gas-phase protolysis SiH(N(CH3)2)3 + HCl → SiHCl(N(CH3)2)2 + HN(CH3)2 | transition-state theory with Eckart tunneling on ωB97M-V//ωB97X-D3(BJ) (remark: this method missed its lab check on rates; overstated, as the saddle lies below the reactants) | common logarithm of the high-pressure limiting rate coefficient in cm³ molecule⁻¹ s⁻¹ at 100 °C -15.3 | common logarithm of the high-pressure limiting rate coefficient in cm³ molecule⁻¹ s⁻¹ at 200 °C -15.0 | common logarithm of the high-pressure limiting rate coefficient in cm³ molecule⁻¹ s⁻¹ at 300 °C -14.8 | common logarithm of the high-pressure limiting rate coefficient in cm³ molecule⁻¹ s⁻¹ at 400 °C -14.6